Q: What does PBE give for monoclinic ordered GaAs₀.₂Sb₀.₈ in Cm (remark: doubtful: it includes the strain energy of another functional's geometry)?
A: The E_f is -0.19 eV atom⁻¹.

Task: estimate the PET-OMat-S (machine-learned potential) result for trigonal Ta₃Cr₂VC₆ in P3.
Answer: E_f 0.04 eV atom⁻¹

Task: estimate the r2SCAN+D3(BJ) result for monoclinic ordered SnTe₀.₅Se₁.₅ in C2/m (remark: doubtful: it includes the strain energy of another functional's geometry).
Answer: E_f -0.35 eV atom⁻¹

Q: What does PET-MAD-S 1.6 (machine-learned potential) give for monoclinic BiSnSbTe₄ in C2/m?
A: The E_f is -0.07 eV atom⁻¹.